Computed values

Calculations on Sc2FeH2 (I4/mmm) with r²SCAN yield an rms Fermi velocity of 2.80 10⁵ m/s. Calculations on CoBaP2 (Cmcm, #63) with r²SCAN yield an rms Fermi velocity of 2.31 10⁵ m/s. With r²SCAN, we obtain for TiLuB4 (P6/mmm, #191) an rms Fermi velocity of 7.16 10⁵ m/s. Calculations on Zr4P3Te2 (R-3m, #166) with r²SCAN+rVV10 yield an rms Fermi velocity of 4.68 10⁵ m/s, a ħω_p (minimum over directions) of 2.72 eV, a resistivity scaling figure of merit ρ0 × λ of 22.2 10⁻¹⁶ Ω m², a resistivity–mean free path product along the most favorable axis of 20.1 10⁻¹⁶ Ω m², a highest ρλ among the transport axes of 28.1 10⁻¹⁶ Ω m² and a largest principal plasma frequency of 3.55 eV. Calculations on AlV2 (I4/mmm, #139) with r²SCAN yield an rms Fermi velocity of 2.99 10⁵ m/s and an anisotropy ratio of the plasma frequency (max/min) of 2.87. With r²SCAN, we obtain for Cd4RhCsAs2 (P4/mmm, #123) an rms Fermi velocity of 4.90 10⁵ m/s and a middle plasma frequency divided by the lowest of 1.1. With r²SCAN, we obtain for Ni17Co3V3P6 (R3m, #160) an rms Fermi velocity of 0.98 10⁵ m/s. With r²SCAN, we obtain for La2H2Se (P-3m1, #164) an rms Fermi velocity of 5.60 10⁵ m/s and a middle plasma frequency divided by the lowest of 1.0. Calculations on Ta2TiS6 (P-31m, #162) with r²SCAN yield an rms Fermi velocity of 5.40 10⁵ m/s and an average plasma frequency parallel to the layers calculated with r2SCAN of 4.79 eV. With r²SCAN, we obtain for antiperovskite SnMn3N an rms Fermi velocity of 3.65 10⁵ m/s and a majority-spin plasma frequency squared minus minority-spin plasma frequency squared of 0.0 eV². With r²SCAN, we obtain for Bi3Ti3KTe (R-3m, #166) an rms Fermi velocity of 3.34 10⁵ m/s and a middle plasma frequency divided by the lowest of 5.3. Calculations on Fe2MnGa (P4/mmm) with r²SCAN yield an rms Fermi velocity of 3.13 10⁵ m/s. With r²SCAN, we obtain for MoTiB4 (P6/mmm, #191) an rms Fermi velocity of 6.11 10⁵ m/s. With r²SCAN, we obtain for ZnCu4Ca (P-6m2, #187) an rms Fermi velocity of 8.07 10⁵ m/s. With r²SCAN, we obtain for Pd3Ni3Ti2 (P6_3/mmc, #194) an rms Fermi velocity of 2.78 10⁵ m/s. With r²SCAN, we obtain for LaNb4O6 (P4/mmm) an rms Fermi velocity of 3.64 10⁵ m/s. With r²SCAN, we obtain for GaVRu2 (Fm-3m, #225) an rms Fermi velocity of 4.16 10⁵ m/s. With r²SCAN, we obtain for Fe2N (P-3m1, #164) an rms Fermi velocity of 2.19 10⁵ m/s and a majority-spin plasma frequency squared minus minority-spin plasma frequency squared of 0.0 eV². Calculations on CoZr3 (Cmcm, #63) with r²SCAN yield an rms Fermi velocity of 1.77 10⁵ m/s. Calculations on Zr3Sb (I-4, #82) with r²SCAN yield an rms Fermi velocity of 1.55 10⁵ m/s. Calculations on Cu2FeP2 (C2/m, #12) with r²SCAN yield an rms Fermi velocity of 4.48 10⁵ m/s and a majority-spin plasma frequency squared minus minority-spin plasma frequency squared of 0.0 eV². Calculations on NiMnCaGe2 (P4/nmm, #129) with r²SCAN yield an rms Fermi velocity of 4.23 10⁵ m/s. Calculations on NiBaAsH (P4/nmm, #129) with r²SCAN yield an rms Fermi velocity of 4.79 10⁵ m/s and a middle plasma frequency divided by the lowest of 7.0. Calculations on potarite (HgPd) (P4/mmm, #123) with r²SCAN yield an rms Fermi velocity of 11.10 10⁵ m/s and a middle plasma frequency divided by the lowest of 1.0.